Computed values

Q: What does HSE give for a dangling bond on a Ga atom back-bonded to two Sb and one O, near the interface between Al2O3 and GaSb(001) terminated by Ga (0.2 Å into the GaSb from interface 1, the upper cation-terminated (001) face of GaSb against Al2O3, total charge +1, reaction: Ga-H + H on an anion → bare Ga + H2) (remark: one path at one site in one model; not checked against measurements)?
A: The reverse barrier is 0.22 eV.

Task: estimate the harmonic transition-state theory on rev-vdW-DF2 result for AlH(CH3)2* → AlH(CH3)* + CH3* on CH3-precovered (5.3 nm⁻²) Al/Ni-terminated NiAl(110) (0.94 nm² surface supercell) (remark: this method missed its lab check on clean surfaces' barriers).
Answer: log10 of the forward rate constant in s⁻¹ (200 °C) 6.8, log10 of the forward rate constant in s⁻¹ (300 °C) 7.8, log10 of the forward rate constant in s⁻¹ (400 °C) 8.5, log10 of the backward rate constant in s⁻¹ (300 °C, per site at unit coverages) 10.1 and log10 of the reaction probability per collision from the gas (300 °C, if the layer doesn't block it) 0.0

Task: estimate the r2SCAN ΔSCF on r2SCAN+rVV10 geometries result for a surface O atom (bonded to H and Hf; 0.4 Å above the adsorbate-free surface's top heavy atom) beside intact adsorbed Ti(OMe)4 on hydroxylated monoclinic HfO2(-111), with 2.3 terminal OH and 2.3 bridging OH per nm² (coverage 0.76 per nm²) (remark: its lab check passed, but had no case like this; a bond of the surface opens).
Answer: core-level O 1s binding energy (from the vacuum level of the adsorbate-free surface, calibrated to one measured line) 535.63 eV, core-level O 1s binding-energy shift (relative to the substrate's own line) 0.42 eV, initial-state part of the O 1s shift (relative to the substrate's own line) -0.62 eV and final-state (screening) part of the O 1s shift (relative to the substrate's own line) 1.04 eV

Q: What does r2SCAN on HSE06 geometries give for Mg on a lattice site next to N on a lattice site in diamond (C) (charge +1, spin 1, about C3v symmetry, nucleus: C with 4 C at 1.48 to 1.55 Å, 1.48 Å from the atom with the most spin, mean of 3 alike)?
A: The net spin on the atom (in its Voronoi cell) is 0.002 electrons.